Within DFT-PBEsol, Ca12N4AsP3 (Pm) is found to have a mean distance from As to its 12 nearest neighbours of 3.339 Å and a mean distance from P to its 12 nearest neighbours of 3.319 Å.